Simulation summary

## indium gallium oxide (amorphous, 1 In per 1 Ga), In atom (neighbours O at 2.04, 2.09, 2.13, 2.14 and 2.18 Å; nearest metal Ga at 2.94 Å; 4.82 Å from the defect) at an O vacancy holding one H (charge 0; as H on metal; the missing O was bonded to 2 In and 1 Ga; nearest metals Ga at 2.0 Å, In at 2.0 Å, In at 2.1 Å, In at 3.7 Å and Ga at 3.7 Å)
LAK on r²SCAN geometries results
remark: not checked against measurements; a learned potential made the glass; it may ionize in a larger cell; the isotropic part lacks core polarization; this form is never the stable one in HSE06
isotropic hyperfine parameter a for In-115: 91.0 MHz
¹¹⁵In A-tensor principal value (smallest by absolute value): 89.0 MHz
principal value of A(¹¹⁵In) with the second-largest magnitude: 90.0 MHz
principal hyperfine parameter Aii of ¹¹⁵In (largest in magnitude): 93.0 MHz

## In-Ga-Zn oxide (amorphous, 5:1:3 metal atomic ratio), In atom (neighbours O at 2.07, 2.08, 2.20 and 2.23 Å; nearest metal Zn at 3.19 Å; 2.08 Å from the defect) with the most spin in its sphere at an O vacancy holding one H (charge 0; as H on metal; the missing O was bonded to 2 In and 2 Zn; nearest metals Zn at 2.0 Å, In at 2.1 Å, In at 2.1 Å, Zn at 3.2 Å and Zn at 3.5 Å)
LAK on r²SCAN geometries results
remark: not checked against measurements; a learned potential made the glass; it may ionize in a larger cell; the isotropic part lacks core polarization; this form is never the stable one in HSE06
isotropic hyperfine parameter a for In-115: 3333 MHz
¹¹⁵In A-tensor principal value (smallest by absolute value): 3249 MHz
principal value of A(¹¹⁵In) with the second-largest magnitude: 3253 MHz
principal hyperfine parameter Aii of ¹¹⁵In (largest in magnitude): 3496 MHz

## amorphous InGaZnO4 generated with a cooling rate of 3 K/ps, In atom (neighbours O at 2.05, 2.14, 2.15, 2.15 and 2.31 Å; nearest metal Zn at 2.97 Å; 2.11 Å from the defect) with the most spin in its sphere at an O vacancy with one H 2.5 Å away (charge 0; as H on metal; the missing O was bonded to 3 In; the metals nearest to the vacant site are In at 2.1 Å, In at 2.1 Å, In at 2.2 Å, Zn at 2.9 Å and Ga at 3.5 Å)
LAK on r²SCAN geometries results
remark: not checked against measurements; a learned potential made the glass; it may ionize in a larger cell; the isotropic part lacks core polarization; this form is never the stable one in HSE06
isotropic hyperfine parameter a for In-115: 1059 MHz
¹¹⁵In A-tensor principal value (smallest by absolute value): 1010 MHz
principal value of A(¹¹⁵In) with the second-largest magnitude: 1012 MHz
principal hyperfine parameter Aii of ¹¹⁵In (largest in magnitude): 1155 MHz

## amorphous In-Ga-Zn oxide (In:Ga:Zn = 2:1:2), In atom (neighbours O at 2.05, 2.08, 2.09 and 2.09 Å; nearest metal Zn at 3.15 Å; 4.49 Å from the defect) at an O vacancy with one H 3.6 Å away (charge 0; as H on metal; the missing O was bonded to 1 In, 1 Ga and 1 Zn; the metals nearest to the vacant site are In at 1.9 Å, In at 2.0 Å, In at 2.1 Å, In at 3.3 Å and In at 3.8 Å)
HSE06 on r²SCAN geometries results
remark: not checked against measurements; a learned potential made the glass; this method's Ga and In couplings were 30 to 70% too small in two measured radicals; the isotropic part lacks core polarization; this form is never the stable one in HSE06
isotropic hyperfine parameter a for In-115: 112 MHz
¹¹⁵In A-tensor principal value (smallest by absolute value): 108 MHz
principal value of A(¹¹⁵In) with the second-largest magnitude: 109 MHz
principal hyperfine parameter Aii of ¹¹⁵In (largest in magnitude): 118 MHz

## indium zinc oxide (amorphous, 5 In per 1 Zn), In atom (neighbours O at 2.08, 2.09, 2.14, 2.20 and 2.23 Å; nearest metal Zn at 2.92 Å; 2.09 Å from the defect) at an O vacancy with one H 2.6 Å away (charge 0; as H on metal; the missing O was bonded to 3 In; the metals nearest to the vacant site are In at 2.0 Å, In at 2.1 Å, In at 2.3 Å, Zn at 3.3 Å and Zn at 3.3 Å)
r2SCAN results
remark: not checked against measurements; a learned potential made the glass; it may ionize in a larger cell; this method's Ga and In couplings were 30 to 70% too small in two measured radicals; the isotropic part lacks core polarization; this form is never the stable one in HSE06
isotropic hyperfine parameter a for In-115: 167 MHz
¹¹⁵In A-tensor principal value (smallest by absolute value): 157 MHz
principal value of A(¹¹⁵In) with the second-largest magnitude: 158 MHz
principal hyperfine parameter Aii of ¹¹⁵In (largest in magnitude): 185 MHz

## In-Ga-Zn oxide (amorphous, 2:3:1 metal atomic ratio), In atom (neighbours O at 2.04, 2.07, 2.10 and 2.41 Å; nearest metal Zn at 2.93 Å; 1.41 Å from the defect) at an O vacancy (charge +1; the missing O was bonded to 1 In and 2 Ga; nearest metals In at 1.4 Å, Ga at 2.0 Å, Ga at 2.4 Å, In at 3.3 Å and Zn at 3.5 Å)
HSE06 on r²SCAN geometries results
remark: not checked against measurements; a learned potential made the glass; this method's Ga and In couplings were 30 to 70% too small in two measured radicals; the isotropic part lacks core polarization; this form is never the stable one in HSE06
isotropic hyperfine parameter a for In-115: 1332 MHz
¹¹⁵In A-tensor principal value (smallest by absolute value): 1267 MHz
principal value of A(¹¹⁵In) with the second-largest magnitude: 1269 MHz
principal hyperfine parameter Aii of ¹¹⁵In (largest in magnitude): 1460 MHz